Simulation summary

Compound, Symmetry, Case, Functional, Surface energy [J/m²]
Pb4SnSe2Te3, Imm2, "(100) face, 8.9 Å thin film", DFT (r2SCAN), 0.2